Simulation summary

When a nearest-neighbor Hf(Al)–O(N) pair in wurtzite AlN (P63mc) (charge -1, spin 1/2, about Cs symmetry, nucleus: Al with 3 N at 1.94 to 1.96 Å, 2.7 Å from the atom with the most spin) is calculated with PBEsol on HSE06 geometries, the e²qQ/h of ²⁷Al is -9.37 MHz and the Voronoi spin population of the atom is 0.118 electrons.

When a nearest-neighbor Ca(Al)–V(O) pair in α-Al2O3 (charge +2, spin 1/2, about C1 symmetry, nucleus: Al with 6 O at 1.85 to 1.95 Å, 1.94 Å from the atom with the most spin) is calculated with PBEsol on HSE06 geometries, the e²qQ/h of ²⁷Al is 3.80 MHz and the Voronoi spin population of the atom is -0.004 electrons.